First-principles data

Task: estimate the r²SCAN result for BaY₂S₄ [Pnma].
Answer: m*_DOS,e 0.61 m_0, hole DOS mass 1.44 m_0, closest approach in energy of the next band to the lowest conduction band in the vicinity of the CBM 0.25 eV, minimum directional electron effective mass 0.32 m_0, m*e along the heaviest axis 1.11 m_0 and energy separation between the CBM and the opposite-spin conduction band edge 0.00 eV

Q: What does r2SCAN+rVV10 give for Ga₃BN₄ [Cm]?
A: The m*_DOS,e is 0.28 m_0, the hole DOS mass is 1.13 m_0, the closest approach in energy of the next band to the lowest conduction band in the vicinity of the CBM is 1.42 eV, the minimum directional electron effective mass is 0.27 m_0, the m*e along the heaviest axis is 0.31 m_0 and the energy separation between the CBM and the opposite-spin conduction band edge is 0.00 eV.